DFT results

Crystal; Symmetry; Theory; Result
Mn-Fe-Co compound Mn₄Fe₅Co; P4/nmm, No. 129; r2SCAN meta-GGA; "maximum local magnetic moment 3.33 μ_B; saturation magnetization 1.45 T; abs((N_↑ − N_↓)/(N_↑ + N_↓)) at E_F 34 %; magnetic energy difference ΔE = E_other − E_FM (lowest-energy other order) -84 meV per magnetic atom"
Hf₃Rh₂C₂ (hafnium rhodium carbide); I4/mmm, No. 139; r2SCAN meta-GGA; computed electronic band gap 0.0 eV
Sc-Ir-Sn compound Sc₂Ir₃Sn₃; P6₃/mcm, No. 193; GGA-PBE; formation energy -0.5 eV/atom
SrFe₂P₂ (strontium iron phosphide); I4/mmm, No. 139; GGA-PBE; formation energy -0.8 eV/atom
BaLu2ZnO5; Immm; r2SCAN meta-GGA; "crystal density 8.72 g/cm³; ΔE vs. competing phases 45 meV atom⁻¹; cohesive energy E_c 6.04 eV/atom"
La-Ni-Al compound LaNiAl₃; I4mm, No. 107; r2SCAN meta-GGA; "shear elastic modulus 52 GPa; Young's modulus E 130 GPa"
TiTcSi₂ (titanium technetium silicide); Pmc2₁, No. 26; r2SCAN meta-GGA; formation energy -0.6 eV/atom
MgZrN2; R-3m; r2SCAN meta-GGA; volume 11 A^3/atom
α-Mg₂C₃; -; r2SCAN meta-GGA; net magnetic moment μ 0.0 Bohr magnetons per atom
LaYS₃ (lanthanum yttrium sulfide); Pnma, No. 62; r²SCAN+rVV10; "decomposition energy for release of solid S 2.21 eV per S atom; mass of sulfur liberated in step 1 relative to initial sample mass 2.5 %"
TlVF₆ (thallium vanadium fluoride); R-3m, No. 166; HSE06 under pressure (with r²SCAN's cells and pressures); HSE06 minimum direct gap deformation potential dE_g^dir/d ln V 7.27 eV
Mg₂TaN₃ (magnesium tantalum nitride); P3₁, No. 144; r2SCAN meta-GGA; formation energy -1.3 eV/atom
Lu-Ni compound LuNi₅; P6/mmm, No. 191; r2SCAN meta-GGA; net magnetic moment μ 0.3 Bohr magnetons per atom
La₂Fe₂S₅ (lanthanum iron sulfide); P2₁, No. 4; GGA-PBE; formation energy -1.3 eV/atom
Ba₂FeWO₆ double perovskite; Fm-3m, No. 225; HSE06 hybrid DFT; "computed minimum direct band gap 1.99 eV; crystal density 7.52 g/cm³"
Cs2MnCl5; P4/mmm; HSE06 hybrid DFT; E_g^HSE06 2.32 eV